Simulation summary

*CHOH → *HCO + *H over Rh(211) / harmonic transition-state theory on optB88-vdW//rev-vdW-DF2 (remark: the same calculation in rev-vdW-DF2 missed its lab check on barriers) / log10 of the forward rate constant in s⁻¹ (200 °C) 8.8 / log10 of the forward rate constant in s⁻¹ (300 °C) 9.7 / log10 of the forward rate constant in s⁻¹ (400 °C) 10.3 / log10 of the backward rate constant in s⁻¹ (300 °C, per site at unit coverages) 6.8
step in which adsorbed CH3CH2C(C)O and adsorbed O react to give adsorbed CH3CHC(C)O and adsorbed OH on Mo(321) / harmonic transition-state theory on r2SCAN+rVV10//rev-vdW-DF2 (remark: the same calculation in rev-vdW-DF2 missed its lab check on barriers) / log10 of the forward rate constant in s⁻¹ (200 °C, per site at unit coverages) -0.1 / log10 of the forward rate constant in s⁻¹ (300 °C, per site at unit coverages) 2.1 / log10 of the forward rate constant in s⁻¹ (400 °C, per site at unit coverages) 3.8 / log10 of the backward rate constant in s⁻¹ (300 °C, per site at unit coverages) 6.7
the reaction cyclo[CCH(O)CH2CHCHCH]* → cyclo[CCH(O)CHCHCHCH]* + H* on Ru(10-11) / harmonic transition-state theory on r2SCAN+rVV10//rev-vdW-DF2 (remark: the same calculation in rev-vdW-DF2 missed its lab check on barriers) / log10 of the forward rate constant in s⁻¹ (200 °C) 10.4 / log10 of the forward rate constant in s⁻¹ (300 °C) 10.8 / log10 of the forward rate constant in s⁻¹ (400 °C) 11.2 / log10 of the backward rate constant in s⁻¹ (300 °C, per site at unit coverages) 4.6
step with initial state cyclo[CCCH(O)CHCH]* and final state CCHCHCH(C)O* on Ir (211) / harmonic transition-state theory on optB88-vdW//rev-vdW-DF2 (remark: the same calculation in rev-vdW-DF2 missed its lab check on barriers) / log10 of the forward rate constant in s⁻¹ (200 °C) 4.1 / log10 of the forward rate constant in s⁻¹ (300 °C) 5.7 / log10 of the forward rate constant in s⁻¹ (400 °C) 6.8 / log10 of the backward rate constant in s⁻¹ (300 °C) 0.5